Computed values

At the r2SCAN+rVV10 level, the (001) surface of HgZn3Te4 (I-42m) shows a surface energy per unit area of 0.51 J/m2.
At the r2SCAN meta-GGA level, the (201) surface of Li2Cu7NbV2Te12 (Cmm2) (remark: may be polar) shows a surface energy per unit area of 0.31 J/m2.
At the r2SCAN+U level, a (0001) slab of KCoMn₂O₆ (potassium cobalt manganese oxide) (P3̄1m, trigonal) (another cut) (remark: may be polar) shows a surface energy per unit area of 1.04 J/m2.
At the r2SCAN+rVV10 level, a (110) slab of half-Heusler HfOsTe shows a surface energy per unit area of 1.72 J/m2.
According to r2SCAN+rVV10, the (01-12) surface of TiSnCl6 (R-3) has a surface energy per unit area of 0.17 J/m2.
According to r2SCAN+rVV10, a (112̄6) slab of CdIn₄P₄Se (R3m, rhombohedral) has a surface energy per unit area of 0.88 J/m2.
According to r2SCAN meta-GGA, a (112̄0) slab of germanium monoarsenide (GeAs) (R3m, rhombohedral) has a surface energy per unit area of 1.10 J/m2.
At the DFT (PBEsol) level, the (310) surface of Mg3Ir4Al (Im-3m) shows a surface energy per unit area of 2.21 J/m2.
At the r2SCAN meta-GGA level, a (303̄1) slab of Ba-Pt compound BaPt₅ (P6/mmm, hexagonal) shows a surface energy per unit area of 1.45 J/m2.
According to r2SCAN meta-GGA, a (113) slab of Aurivillius-phase CBTi (Cmc2₁, orthorhombic) has a surface energy per unit area of 0.97 J/m2.
According to r2SCAN+rVV10, the (121) surface of Ti3Ru2OsP3 (Pnma) has a surface energy per unit area of 2.38 J/m2.
According to r2SCAN+rVV10, a (110) slab of CaCo₂O₄ (calcium cobalt oxide) (P2/m, monoclinic) (no spin) has a surface energy per unit area of 1.87 J/m2.
At the r2SCAN+U level, a (111) slab of columbite-type nickel(II) metavanadate (Pbcn, orthorhombic) shows a surface energy per unit area of 0.81 J/m2.
At the r2SCAN meta-GGA level, the (40-41) surface of V3MoN4 (P-6m2) shows a surface energy per unit area of 2.95 J/m2.
According to r2SCAN meta-GGA, a (211) slab of cesium tetrabromogallate (CsGaBr₄) (Pnma, orthorhombic) (remark: perhaps lowered by a distortion) has a surface energy per unit area of 0.08 J/m2.
According to r2SCAN meta-GGA, a (331) slab of Li-Cu-Bi compound Li₂CuBi (F4̄3m, cubic) has a surface energy per unit area of 0.50 J/m2.
According to r2SCAN meta-GGA, a (100) slab of ErH₂LuO₂ (P4̄m2, tetragonal) has a surface energy per unit area of 1.08 J/m2.
At the r2SCAN meta-GGA level, a (106) slab of Li₆Mg₂Si₃Te₁₂Zn (I4̄, tetragonal) shows a surface energy per unit area of 0.41 J/m2.
At the r2SCAN meta-GGA level, a (202̄1) slab of iridium monoboride (IrB) (P6̄m2, hexagonal) shows a surface energy per unit area of 2.07 J/m2.
At the r2SCAN meta-GGA level, the (010) surface of WRe8Ir (Amm2) shows a surface energy per unit area of 3.16 J/m2.
According to r2SCAN+rVV10, a (0001) slab of BiSb₃Te₆ (R3m, rhombohedral) has a surface energy per unit area of 0.16 J/m2.
According to r2SCAN+rVV10, the (021) surface of TlCdAsSe3 (Pmn21) (remark: may be polar) has a surface energy per unit area of 0.41 J/m2.
According to r2SCAN meta-GGA, a (001) slab of Co-Pt compound Co₂Pt (Cmcm, orthorhombic) has a surface energy per unit area of 1.93 J/m2.
According to r2SCAN meta-GGA, the (01-15) surface of GaGeCN (R3m) (remark: may be polar) has a surface energy per unit area of 2.34 J/m2.
According to r2SCAN meta-GGA, a (101) slab of LaAcAl₂O₆ (lanthanum actinium aluminum oxide) (P4/mmm, tetragonal) has a surface energy per unit area of 1.60 J/m2.
At the r2SCAN meta-GGA level, the (111) surface of Rb2LiAlF6 (Fm-3m) shows a surface energy per unit area of 0.33 J/m2.
According to DFT (PBEsol), a (112) slab of K-Au compound K₂Au₃ (Immm, orthorhombic) has a surface energy per unit area of 0.41 J/m2.
According to r2SCAN+rVV10, a (201̄) slab of trifluoroamine oxide (NOF₃) (Cc, monoclinic) has a surface energy per unit area of 0.10 J/m2.
According to r2SCAN meta-GGA, the (10-1) surface of Bi2Cu3PdO7 (P2/m) (remark: may be polar) has a surface energy per unit area of 0.90 J/m2.
At the r2SCAN meta-GGA level, a (100) slab of cubic titanium diphosphate (Pa3̄, cubic) shows a surface energy per unit area of 0.77 J/m2.
According to r2SCAN meta-GGA, the (0001) surface of V2CH (P3m1) has a surface energy per unit area of 1.94 J/m2.
According to r2SCAN+rVV10, a (111) slab of AgBr₄Cl₂Cs₂Ga (I4/mmm, tetragonal) has a surface energy per unit area of 0.25 J/m2.